Zn$_{7}$Al (space group No. 225), neutral Al vacancy, supercell size: 32 atoms / DFT-PBEsol (remark: doubtful) / density of states within about 0.4 eV of the Fermi level 0.335 states/eV per atom
NbMo$_{3}$Se$_{4}$Te$_{4}$ (space group No. 156), In incorporated on the Mo sublattice (next to 6 Se), 1/9 substitution / r2SCAN+rVV10 / density of states within about 0.4 eV of the Fermi level 0.473 states/eV per atom
CsCl-type PdCu, Ir incorporated on the Pd sublattice, 1/16 substitution / r2SCAN+D3(BJ) (remark: doubtful: the average over energy may be far from the value at the Fermi level itself, and can even change the other way) / density of states within about 0.4 eV of the Fermi level 0.992 states/eV per atom
Sr$_{2}$Cu$_{4}$GeAs$_{3}$ (space group No. 21) / DFT-r2SCAN / density of states within about 0.4 eV of the Fermi level 0.304 states/eV per atom
L12 Fe$_{3}$Ga, Pb incorporated on the Ga sublattice, 1/8 substitution / TM / density of states within about 0.4 eV of the Fermi level 0.515 states/eV per atom / spin polarisation near the Fermi level -39.78 % / net spin moment of the cell 56.35 μB / largest spin moment on one atom 2.401 μB
NbRhAl2 (space group Cmmm) / DFT-HSE06 / density of states within about 0.4 eV of the Fermi level 0.277 states/eV per atom
NiAgCu2Al6 (space group P3m1), Mn substituting for Ni, 1 in 4 / DFT-HSE06 / density of states within about 0.4 eV of the Fermi level 0.177 states/eV per atom
Ti4ZnInO2 (space group P-6m2), neutral Zn-on-Ti antisite (site 2 of 2), 32-atom cell / DFT (LDA) / density of states within about 0.4 eV of the Fermi level 0.633 states/eV per atom
Au$_{4}$In (space group No. 12) / DFT-HSE06 / density of states within about 0.4 eV of the Fermi level 0.241 states/eV per atom
MgAu14Al (space group P4/mmm), Pt substituting for Au (site 4 of 5), 1 in 28 / GAM / density of states within about 0.4 eV of the Fermi level 0.323 states/eV per atom
Ca$_{3}$AuIn$_{3}$Ge$_{2}$ (space group No. 157), neutral In vacancy, supercell size: 27 atoms / rev-vdW-DF2 / density of states within about 0.4 eV of the Fermi level 0.307 states/eV per atom
Ti2AlC MAX phase (space group P63/mmc), V substituting for Ti, 1 in 16 / DFT-PBEsol / density of states within about 0.4 eV of the Fermi level 0.393 states/eV per atom
Sc4As2SbSe (space group P2/m) / DFT-PBEsol / density of states within about 0.4 eV of the Fermi level 0.324 states/eV per atom
inverse Heusler Mn$_{2}$CoGa, Cu incorporated on the Mn sublattice (next to 4 Co and 4 Mn), 1/16 substitution / DFT-r2SCAN / density of states within about 0.4 eV of the Fermi level 0.405 states/eV per atom / spin polarisation near the Fermi level -5.27 % / net spin moment of the cell 63.47 μB / largest spin moment on one atom 3.720 μB
CuSnZnMnSe$_{4}$ (space group No. 5) / DFT-PBEsol / density of states within about 0.4 eV of the Fermi level 0.237 states/eV per atom / spin polarisation near the Fermi level -2.64 % / largest spin moment on one atom 3.968 μB
TaW$_{3}$S$_{7}$Te (space group No. 156), Se incorporated on the S sublattice (site 3 of 7), 1/28 substitution / TASK / density of states within about 0.4 eV of the Fermi level 0.191 states/eV per atom
C11b Ti$_{2}$Pd, Ga incorporated on the Pd sublattice, 1/9 substitution / r2SCAN+SOC / density of states within about 0.4 eV of the Fermi level 0.723 states/eV per atom
TiAgCuAl$_{9}$ (space group No. 99), Cd incorporated on the Al sublattice (next to 8 Al, 2 Cu and 2 Ti), 1/36 substitution / DFT-HSE06 / density of states within about 0.4 eV of the Fermi level 0.309 states/eV per atom
Sc$_{2}$IrPd$_{3}$Si$_{4}$ (space group No. 21), In incorporated on the Pd sublattice (4-fold site), 1/9 substitution / DFT-r2SCAN / density of states within about 0.4 eV of the Fermi level 0.413 states/eV per atom
Pd9ZnBi2 (space group P4/mmm), neutral Zn-on-Pd antisite (site 4 of 4), 24-atom cell / DFT-r2SCAN / density of states within about 0.4 eV of the Fermi level 0.372 states/eV per atom
TaPt6Ga (space group P4/mmm), Hf substituting for Ta, 1 in 4 / optB88-vdW / density of states within about 0.4 eV of the Fermi level 0.332 states/eV per atom
Ag$_{3}$Al (space group No. 12) / DFT-PBEsol / density of states within about 0.4 eV of the Fermi level 0.281 states/eV per atom
BaPtSn$_{3}$ (space group No. 107), neutral Pt-on-Sn antisite (9-fold site), supercell size: 25 atoms / DFT-HSE06 / density of states within about 0.4 eV of the Fermi level 0.319 states/eV per atom
Fe$_{4}$Co$_{5}$ (space group No. 139), Al incorporated on the Fe sublattice, 1/12 substitution / DFT-PBEsol / density of states within about 0.4 eV of the Fermi level 0.924 states/eV per atom / spin polarisation near the Fermi level -58.12 % / net spin moment of the cell 52.78 μB / largest spin moment on one atom 2.597 μB